DFT results

Task: estimate the r2SCAN result for the Σ51 (117)[1-10] symmetric tilt grain boundary in CsCl-type NiAl (remark: not checked against measurements).
Answer: separation energy 3.89 J m⁻²

Q: What does PBEsol give for the Σ67 (776)[1-10] symmetric tilt grain boundary in bcc Ta (remark: not checked against measurements; may depend on the cell's size)?
A: The separation energy is 4.49 J m⁻².

Q: What does RPBE give for fcc Ag Σ3 (77-5)/(-1 -1 11) [1-10] asymmetric tilt grain boundary (remark: not checked against measurements; may depend on the cell's size)?
A: The separation energy is 0.96 J m⁻².

Q: What does r2SCAN give for the bcc Mo(110) / 55.2 O atoms per nm² / bcc Mo(110) junction (listed from the bottom up, close-packed rows parallel) (remark: this method missed its lab check; an idealized interface; the parted faces rebuild; a lower structure may exist)?
A: The separation energy per unit area at the weakest plane is 1.40 J m⁻².

Q: What does r2SCAN give for high-angle Σ5 (310)[001] symmetric tilt GB of fcc Rh (remark: not checked against measurements)?
A: The separation energy is 4.14 J m⁻².

Task: estimate the RPBE result for the Σ3 (112)[1-10] symmetric tilt grain boundary in CsCl-type RhAl (remark: not checked against measurements).
Answer: separation energy 3.22 J m⁻²

Task: estimate the RPBE result for the Σ79 (10 7 3)[-111] symmetric tilt grain boundary in fcc Cu (remark: not checked against measurements).
Answer: separation energy 1.92 J m⁻²

Q: What does RPBE give for fcc Al Σ3 (55-1)/(117) [1-10] asymmetric tilt grain boundary (remark: not checked against measurements)?
A: The separation energy is 1.52 J m⁻².

Q: What does RPBE give for the Σ43 (335)[1-10] symmetric tilt grain boundary in rock-salt TiC (remark: not checked against measurements)?
A: The separation energy is 4.30 J m⁻².

Q: What does PBEsol give for an hcp Ru(0001)–N–Ru(0001) junction with 12.3 N atoms per nm² (listed from the bottom up, close-packed rows parallel) (remark: the same calculation in r2SCAN missed its lab check; an idealized interface)?
A: The separation energy per unit area at the weakest plane is 2.62 J m⁻².

Task: estimate the r2SCAN result for the (221)[1-10] symmetrical tilt grain boundary in TiO2 with the rutile structure (remark: not checked against measurements; may depend on the cell's size).
Answer: separation energy 1.33 J m⁻²

Q: What does PBEsol give for the Σ17 (334)[1-10] symmetric tilt grain boundary in diamond-cubic Si (remark: not checked against measurements; may depend on the cell's size)?
A: The separation energy is 2.31 J m⁻².

Q: What does PBEsol give for a (-301) twinning interface in monoclinic HfO2 (remark: not checked against measurements; a lower structure may exist)?
A: The separation energy is 2.48 J m⁻².

Task: estimate the RPBE result for [1-100] symmetric tilt grain boundary with (22-41) boundary plane in hcp Re (remark: not checked against measurements; a lower structure may exist; the work of separation may be too high; may not be converged).
Answer: separation energy 4.64 J m⁻²

Task: estimate the PBEsol result for the MoSi2(110)/C/MoSi2(110) contact (C11b leads, 7.1 C atoms/nm²) (listed from the bottom up, close-packed rows parallel) (remark: the same calculation in r2SCAN missed its lab check; an idealized interface; a lower structure may exist).
Answer: separation energy per unit area at the weakest plane 3.52 J m⁻²

Task: estimate the PBEsol result for the asymmetric Σ3 [1-10] tilt boundary in NaCl-type TiN with (22-1) of one grain facing (001) of the other (remark: not checked against measurements).
Answer: separation energy 2.36 J m⁻²